- intermetallic Sc2RuSn (P4/mmm): LDA mean Fermi velocity 4.881 10⁵ m/s
- LaCmCl6 (P-6): MS0 volume 26.1 Å³ per atom
- MnZnGa4O8 (manganese zinc gallium oxide) (F-43m): MACE-MPA-0 (machine-learned potential) shear modulus (Hill average) 62.53 GPa, Young's modulus (Hill average) 166.3 GPa, highest zone-centre vibration of the computed cell 668.6 cm⁻¹, energy of mixing from ZnGa2O4 and MnGa2O4 in the Fd-3m structure 9.479 meV/atom, Poisson's ratio (Hill average) 0.330, longitudinal speed of sound in a polycrystal 6.610 km/s
- GeSbTe3, S-on-Te substitution (S_Te) (next to 1 Ge and 2 Sb) in a sheet, 16.7% S-doped: MS0 density of states within about 0.4 eV of the Fermi level 0.454 states/eV per atom
- KCuO2 (potassium copper oxide), (100) film, ca. 9 Å thick: HSE06 calculated band gap 2.47 eV
- intermetallic Y2ScGa9 (P4/mmm), neutral Y vacancy (V_Y), periodic cell with 48 atoms: rev-vdW-DF2 density of states within about 0.4 eV of the Fermi level 0.398 states/eV per atom
- CsNaHgTe2 (I-4m2): SCAN calculated band gap 0.60 eV
- Sc2V2O7 (scandium vanadium oxide) (C2/m), (010) face, thickness t = 13.3 Å: r2SCAN largest spin moment on one atom 0.833 μB
- Zr2Ta3Ge4 (zirconium tantalum germanide) (P2_1/c), (010) face, thickness t = 3.5 Å: HSEsol calculated band gap 0.00 eV
- Ga2Al2B3As7 (I-4m2): HSE06 calculated widest gap near the Fermi level 1.331 eV, calculated gap between filled and empty levels 1.331 eV
- intermetallic Ti2Ni3Cu3 (R32), neutral antisite Ni on the Cu sublattice (Ni_Cu), 32-atom host supercell, chemical potentials taken from the elemental phases: MACE-MPA-0 (machine-learned potential) formation energy -0.38 eV
- BaCuCoF6 (C2), neutral F vacancy (site 3 of 3), 27-atom cell: r2SCAN+rVV10 calculated widest gap near the Fermi level 0.950 eV, calculated gap between filled and empty levels 0.017 eV
- intermetallic Au5Sn4 (I4/m): r2SCAN density of states within about 0.2 eV of the Fermi level 0.398 states/eV per atom
- As4Bi4SSe8Te3 (Pm): rev-vdW-DF2 (remark: doubtful: the gap is so narrow that the bands may be inverted) hole mass (harmonic mean over directions) 0.235 m_e
- Fr4O5Te (I4), Ta-on-Te substitution (Ta_Te), site fraction 1/4: DD-RSH-CAM net spin moment of the cell 1 μB
- Cd4HgS3Te2 (Cm): PBEsol0 calculated widest gap near the Fermi level 0.927 eV, calculated gap between filled and empty levels 0.927 eV
- AcRhH6 (actinium rhodium hydride) (R-3m), Ni-on-Rh substitution (Ni_Rh), site fraction 1/4: DD-r2SCANH calculated widest gap near the Fermi level 2.388 eV, calculated gap between filled and empty levels 0.000 eV
- Tl2ZrBr6 (thallium zirconium bromide) (C2/m): PET-OMat-S (machine-learned potential) formation energy -1.36 eV per atom
- AlCaHSi (11-20) surface (P3m1), thickness t = 6.2 Å: HSE06 ionization energy 4.51 eV
- Pb4Sn2S3Se3 (Pmm2), neutral Se vacancy (site 2 of 3), 24-atom cell: HSE06 (remark: doubtful: the k-mesh, or the interpolation on it, may be too coarse) calculated widest gap near the Fermi level 0.246 eV, calculated gap between filled and empty levels 0.246 eV
- intermetallic YRhAl5 (P4/mmm), neutral Rh vacancy (V_Rh), periodic cell with 56 atoms: r2SCAN+rVV10+SOC (remark: doubtful) density of states within about 0.4 eV of the Fermi level 0.247 states/eV per atom
- Ti2Se (titanium selenide) (C2/m), (110) face, thickness t = 9.8 Å: r2SCAN surface energy 1.43 J/m²
- RuSn2 (I4/mcm): PBEsol+DMFT largest lasting moment of a d shell in the paramagnet 0.099 μB, largest instantaneous moment of a d shell 1.456 μB, mass enhancement of the quasiparticles 1.135
- KLiZnTe2 (potassium lithium zinc telluride) (C2/m): SevenNet-0 (machine-learned potential) (remark: without LO-TO splitting) highest zone-center phonon 273 cm⁻¹